tetragonal WRu₂Zn (P4/mmm), keeping the WCo₂Zn lattice
functional: WC
computed band gap: 0.00 eV